Calculated properties

MgScIr4Ga2 [#123], V_Mg× defect, 32 atoms per supercell
functional: optB88-vdW
electronic density of states near the Fermi level (within about 0.4 eV): 0.322 states/eV per atom

Nb4CrSi3 [I4/mcm]
functional: HISS
electronic density of states near the Fermi level (within about 0.4 eV): 0.390 states/eV per atom

ordered NbAs0.375P0.625 [#25], Ta_Nb defect (site 8 of 8), 6.25% Ta substitution
functional: HSE06
electronic density of states near the Fermi level (within about 0.4 eV): 0.151 states/eV per atom

Y4Rh3Bi8 [P-4m2], neutral Rh-on-Bi antisite (site 3 of 4), 30-atom cell
functional: LDA
electronic density of states near the Fermi level (within about 0.4 eV): 0.739 states/eV per atom

SmCu2Si2 [#12]
functional: PBEsol
electronic density of states near the Fermi level (within about 0.4 eV): 1.655 states/eV per atom
highest spin magnetic moment among all atomic sites: 5.458 μ_B

La2Cu2O5 [#84], Hf_La defect, 1 out of 8
functional: r²SCAN+SOC
electronic density of states near the Fermi level (within about 0.4 eV): 0.355 states/eV per atom

IrCoGa2 [#123]
functional: r2SCAN
electronic density of states near the Fermi level (within about 0.4 eV): 0.298 states/eV per atom
spin polarization P close to the Fermi level: 16.83 %
highest spin magnetic moment among all atomic sites: 0.842 μ_B

HfNb7C6Si2 [#156], W_Nb defect (site 5 of 7), 14.3% W substitution
functional: r²SCAN+SOC
electronic density of states near the Fermi level (within about 0.4 eV): 0.360 states/eV per atom

RhPd4 [#166], V_Pd× defect (next to 12 Pd), 35 atoms per supercell
functional: PBEsol
electronic density of states near the Fermi level (within about 0.4 eV): 1.663 states/eV per atom

Ti5Te8 [C2/m], neutral Te vacancy (site 2 of 3), 26-atom cell
functional: PBEsol
electronic density of states near the Fermi level (within about 0.4 eV): 0.873 states/eV per atom

θ-tantalum nitride [#187], P_N defect, 1 out of 18
functional: r²SCAN+SOC
electronic density of states near the Fermi level (within about 0.4 eV): 0.041 states/eV per atom

1T-platinum diselenide, Sb_Pt defect, 1 out of 9
functional: optB88-vdW
electronic density of states near the Fermi level (within about 0.4 eV): 0.273 states/eV per atom

Ta2BP [P63/mmc], neutral Ta vacancy, 32-atom cell
functional: r2SCAN
electronic density of states near the Fermi level (within about 0.4 eV): 0.311 states/eV per atom

W2Si [#70], Ga_Si defect, 1 out of 12
functional: LDA
electronic density of states near the Fermi level (within about 0.4 eV): 0.516 states/eV per atom

NbRuAl2 [P4/mmm], Cd substituting for Al, 12.5% Cd
functional: HSE06
electronic density of states near the Fermi level (within about 0.4 eV): 0.324 states/eV per atom

CuSbF6 [P-31c]
functional: r2SCAN
electronic density of states near the Fermi level (within about 0.4 eV): 0.553 states/eV per atom